Computed values

B3LYP run on GaIn5P4As2 (space group P1, No. 1), neutral V_As center (next to 4 In), 24-atom cell (remark: doubtful: the step to a band edge, which was taken from another method's bands, may not hold here) finished: calculated energy gap between occupied and unoccupied states = 0.000 eV
DFT (r2SCAN) run on TaNbC2 (space group P4/mmm) finished: K_0 = 326 GPa
DFT-PBE run on Co7Hf4Ge6 (space group Im-3m, No. 229), Nb_Hf center, 25% Nb finished: unit-cell parameter a = 7.823 Å, ⟨d⟩ from the doped site to its 12 NNs = 2.770 Å, lattice volume change on a per-atom basis = -1.124 %
DFT-PBE run on tantalum monophosphide (space group I41md, No. 109), (110) surface, 7.0 Å film finished: vacuum work function = 4.11 eV
DFT-PBE run on AlB2-type magnesium diboride (space group P6/mmm, No. 191), (11-20) surface, 7.7 Å film finished: near-Fermi-level density of states (DOS, window half-width ≈ 0.2 eV) = 0.337 states/eV per atom
DFT (LDA) run on ST12 germanium, (001) surface, 8.9 Å film, hydrogen-capped finished: calculated lowest direct bandgap = 1.338 eV
DFT-PBEsol run on Pt2Pd3Sr (space group Cmmm, No. 65) finished: heat of formation = -0.43 eV per atom
optB88-vdW run on LaIrP (space group I41md), (110) surface, 4.4 Å film (remark: doubtful: it includes the strain energy of another functional's geometry) finished: surface formation energy = 1.26 J/m²